First-principles data

According to MS-PBEl, cubic La₆Se₈Y (Fm3̄m) has a density of states within about 0.4 eV of the Fermi level of 0.485 states/eV per atom.
At the BEEF-vdW level, tetragonal AsCuPbS₄ (I4̄) (I4̄ chemical order, 33% hetero-pairs) shows a density of states within about 0.4 eV of the Fermi level of 0.492 states/eV per atom.